Computed values

Crystal & System & Theory & Remark & Lower limit of log10 of the uptake-rate ratio Cu(111)/SiOCH at 250 °C & Upper bound of log_10(r_Cu(111)/r_SiOCH), r = uptake rate, at 250 °C \\
\hline
clean Cu(111) vs. SiOCH modelled as methylated a-SiO$_{2}$ with 2.8 Si-CH$_{3}$/nm² and 1.4 OH/nm² & initial uptake of tricarbonyl(2,3-dimethylbutadiene)ruthenium after the inhibitor butanethiol (100 Pa; a layer with a one-molecule gap in each cell wherever it stays), under 10 Pa of precursor & transition-state theory on rev-vdW-DF2//r2SCAN+rVV10 (no better than guessing on published processes) & this method missed its lab check on sticking probabilities; first steps on ideal surfaces, not a film's selectivity; one patch of a glass that a learned potential made; the limits are for a further step that takes 1 s or no time; the slab may have a lower form; this approach missed its lab check on selectivity; uptake on Cu(111) is rough; uptake on SiOCH may be too low & -19.9 & -17.4 \\